Calculated properties

Formula; System; Functional; Remark; Result
monoclinic (P21/c) ZrO2 with La on 12.5% of the cation sites and Mo on 6.25% of the cation sites; stress-free, one quasi-random Zr26La4Mo2O64 cell; r²SCAN+rVV10; the monoclinic phase is strongly distorted; "mean Born charge of lanthanum 4.32 e; mean Born charge of zirconium 5.39 e; mean Born charge of molybdenum 6.91 e; mean Born charge of oxygen -2.67 e"
(La, Mo) co-doped monoclinic Hf0.5Zr0.5O2 (P21/c) with 12.5% La and 6.25% Mo on the cation sites; stress-free, one quasi-random Hf13Zr13La4Mo2O64 cell; r²SCAN+rVV10; the monoclinic phase is strongly distorted; "mean Born charge of lanthanum 4.31 e; mean Born charge of hafnium 5.29 e; mean Born charge of zirconium 5.34 e; mean Born charge of molybdenum 6.91 e; mean Born charge of oxygen -2.65 e"